Simulation summary

Task: estimate the r2SCAN meta-GGA result for RbB2PO6 (I-42d).
Answer: bulk modulus 83 GPa

Q: What does r2SCAN meta-GGA give for Ti3MnMg2O8 (R-3m)?
A: The bulk modulus is 172 GPa.

Task: estimate the r2SCAN meta-GGA result for Hf2NaBO2 (P-3m1).
Answer: bulk modulus 128 GPa

Q: What does r2SCAN meta-GGA give for Al6IrRh (P-6m2)?
A: The bulk modulus is 156 GPa.